Computed values

When an O atom (bonded to 1 In, 1 Ga and 1 Zn; 3.65 Å from the defect) at an O vacancy (charge 0; the missing O was bonded to 2 In and 2 Zn; nearest metals In at 1.4 Å, Zn at 1.8 Å, In at 2.4 Å, Zn at 2.8 Å and In at 3.8 Å) in amorphous InGaZnO4 is calculated with HSE06 on r²SCAN geometries (remark: such values missed their lab check; a learned potential made the glass), the nuclear quadrupole coupling constant C_Q of ¹⁷O is 5.34 MHz.